Simulation summary

orthorhombic CsMn2V2O7Cl (space group Pma2), (001) slab, top layer Cs, then 2 O, from the bulk band edges by HSE06 => electron affinity χ 0.87 eV
monoclinic Sb2Se3 (antimony(III) selenide) (space group C2/m), interstitial antimony by r2SCAN+rVV10 with HSE06 band edges (remark: further charges may be stable) => transition level ε(2+/3+) measured from the VBM 0.82 eV, transition level ε(2+/3+) measured down from the CBM 0.02 eV
rhombohedral NiRhF6 (space group R-3) by r2SCAN+U => average volume per atom 11.9 A^3/atom
orthorhombic BaV6O11 (space group Cmcm) by r2SCAN+U => average volume per atom 10.9 A^3/atom